When B5 C1 Sm1 (P4mm) is calculated with PBEsol, the formation energy is -0.34 eV per atom.
When Bi1 K2 Li1 (Cmcm) is calculated with optB86b-vdW, the formation energy is -0.47 eV per atom.